First-principles data

a bilayer of PtSSe (S-Pt-Se from the bottom) in AbC CaB stacking (stacking notation starts at the bottom, capitals mark anions) was studied in r2SCAN+rVV10 (remark: not checked against measurements), where its ΔE_stack vs. AbC AbC equals 103.57 meV per unit cell, its interlayer separation measured between the facing planes of atoms equals 3.749 Å and its electrostatic potential offset between vacuum plateaus (top minus bottom) equals 1367.3 mV.

Within HSE06, a Co_Ti center in rutile (TiO2) (charge +1, spin 1, about C1 symmetry, nucleus: O with 3 Ti at 1.93 to 1.99 Å, 2.83 Å from the atom with the most spin, mean of 2 alike) (remark: this charge is never the stable one) is found to have a ¹⁷O principal hyperfine coupling constant (smallest in magnitude) of -0.13 MHz, a principal component of A(¹⁷O) with the second-largest magnitude of -0.20 MHz, a ¹⁷O HFC principal value A_ii (greatest in magnitude) of -4.46 MHz and a core correction A_1c to the ¹⁷O Fermi-contact hyperfine coupling of 1.08 MHz.

Within RPBE on rescaled PBEsol geometries, the (20-21) surface of Co in P63/mmc (unreconstructed, terrace ending in a close pair of planes, vicinal to (10-11), second lowest-energy edge termination in PBEsol, whose least coordinated atom is Co with 6 neighbours) (remark: not checked against measurements) is found to have a surface energy γ of 2.4 J/m^2. Experiment gives Co (Fm-3m) a mean surface energy of 2.282 J/m² (high temperature, near melting point).

GeTe in R3m (polar rhombohedral structure, in uniaxial strain normal to (11-20), lateral lattice held) was studied in r²SCAN (remark: past the first instability in r2SCAN), where its smallest Christoffel matrix eigenvalue ρv² over all directions at 6% tensile strain equals -8.8 GPa, its smallest Christoffel matrix eigenvalue ρv² over all directions at 12% tensile strain equals -80.0 GPa and its smallest Christoffel matrix eigenvalue ρv² over all directions at 21% tensile strain equals -84.3 GPa.

Ta on Hf's site next to interstitial H in HfO2 in Pca21 (charge -1, C1 symmetry) was studied in PBEsol at r2SCAN's lattice, where its H-Ta bond distance at the defect site equals 1.826 Å.

Within r²SCAN, grain boundary diffusion of La along the Σ5 (210)[001] symmetric tilt grain boundary in fcc Rh (remark: this method missed its lab check) is found to have an energy of substitutional La above the most favourable La configuration there of 1.27 eV, a relative energy of the substitutional La–vacancy pair on Rh sites, referenced to the most stable La state there of 0.00 eV and an energy difference between the La interstitial or interstitialcy and the most stable state of La there of 2.19 eV.

Within HSE06 on r2SCAN+rVV10 geometries, 2H-MoS2 (P63/mmc) with Nb on 3.12% of the Mo sites (5.8×10²⁰ cm⁻³) (bulk layered crystal, periodic array of neutral dopants, at the undoped r2SCAN+rVV10 lattice, no spin-orbit coupling) (remark: not checked against measurements) is found to have a depth of E_F below the valence-band edge for rigid undoped-host bands with the same hole count of 0.343 eV and a Fermi-level DOS of the undoped crystal in the rigid-band approximation (RBA) at the same hole density p of 2.7e+21 per eV per cm³.

Within r2SCAN+rVV10, an isolated W adatom on W-doped Al(111) (25% substitution in the first layer) (remark: the adatom is partly embedded, or the surface buckles under it; the added element's arrangement is assumed) is found to have a minimum adatom–W distance in the ground-state adsorption geometry of 2.37 Å, a vertical adatom height in the most favourable adsorption site, referenced to the clean surface's outermost atom of 1.06 Å and an adatom spin moment magnitude (Hirshfeld) at the preferred adsorption site of 0.93 μB.